Computed values

RPBE//rev-vdW-DF2 predicts that the reaction Ru(CH3CH(CH2)CH3)Cl(CO)3* + H* → RuCl(CO)3* + CH3CH(CH3)CH3* on Al/Ru-terminated RuAl(110) (remark: this method puts whole depositions too far uphill; a ligand is bound by another atom than usual) has a reaction energy (each species adsorbed separately) of -0.28 eV.
rev-vdW-DF2//r²SCAN+rVV10 predicts that the reaction AlCl2* → AlCl* + Cl* (decomposition of an adsorbed fragment; the group's Cl moves to a surface Ge atom that is bonded to its site, and its Al atom bonds to a surface Ge atom that is two bonds from its site) at neighbouring atoms of two dimers in one row (Ge-AlCl2 and Ge-Cl) on Ge(001)-(2×1) with no spectator adsorbates around the reaction site (2.56 nm² cell) (remark: not checked against measurements; a state with two lone dangling bonds may have a lower, spin-polarized form; the surface rearranged as it relaxed) has a reaction energy of 1.23 eV.
HSE06-D3(BJ)//r²SCAN+rVV10 predicts that the etch step (*O)Si(OH)3 + H2O(g) → *OH + Si(OH)4(g) (H2O breaking the last Si-O back bond, with a neighbouring group of the surface as the proton's relay; once the site has reacted with 2 H2O) on amorphous Si<sub>2</sub>N<sub>2</sub>O terminated with 1.7 NH<sub>2</sub>, 3.4 OH and 3.4 NH groups per nm² (at the Si that starts bonded to O at 1.62, O at 1.62, O at 1.63 and O at 1.63 Å, whose 1.62 Å bond breaks, 1.18 nm² cell) (remark: not checked against measurements; its edge-sharing tetrahedra may be unusually reactive; one patch of a glass that a learned potential made; one site of one small amorphous model; the surface is metastable, as it has a lower form) has a reaction energy (from the separated reactants to the separated products) of 1.05 eV, a reaction energy (from the separated reactants to the adsorbed products, before desorption) of -0.15 eV and a desorption energy of the gaseous product of 1.20 eV.
optB88-vdW//rev-vdW-DF2 predicts that the reaction N2H4* → NH2NH* + H* on Mo(321) precovered with 12.6 NH per nm² (1.11 nm² cell) (remark: not checked against measurements) has a reaction energy (each species adsorbed separately) of -1.15 eV.
rev-vdW-DF2 gives CH<sub>3</sub>C(CH)NH<sub>2</sub>* → CH<sub>2</sub>C(CH)NH<sub>2</sub>* + H* on Al/Cu-terminated θ-CuAl<sub>2</sub>(101) (remark: not checked against measurements; the surface itself rearranges) a reaction energy (each species adsorbed separately) of 0.40 eV.
r²SCAN+rVV10 predicts that the etch step (*N)2Si(OH)2 + H2O(g) + H2O(g) → (*N)Si(OH)3 + *NH + H2O(g) (H2O breaking the Si-N back bond, with a second H2O as the proton's relay; once the site has reacted with 1 H2O; the site also has a dative bond to *NH2) on NH<sub>2</sub>/NH-terminated β-Si<sub>3</sub>N<sub>4</sub>(0001) (6.0 NH<sub>2</sub>/nm², 6.0 NH/nm²) (1.50 nm² cell) (remark: not checked against measurements; includes the relief of any strain from the step before; other bonds change too) has a reaction energy (from the separated reactants to the separated products) of -1.17 eV and a reaction energy (from the separated reactants to the adsorbed products, before desorption) of -1.96 eV.
RPBE//r²SCAN+rVV10 predicts that the reaction Co(C5H5)(CO)* → Co(C5H5)* + CO* (further dissociation; following CoCp(CO)2 → Co(C5H5)(CO)* + CO*; the grafted Co is bonded to three Pt of the surface) on pristine Pt(111) surface (1.07 nm² cell) (remark: not checked against measurements; its electronic state is in doubt; the initial surface has a lower form) has a reaction energy of -0.55 eV.
optB88-vdW//rev-vdW-DF2 predicts that the elementary step CCCH<sub>2</sub>CH<sub>2</sub>CH(O)CO* + * → CCCH<sub>2</sub>CH<sub>2</sub>CH(C)O* + O* on Ir(100) (remark: not checked against measurements) has a reaction energy (each species adsorbed separately) of 0.20 eV.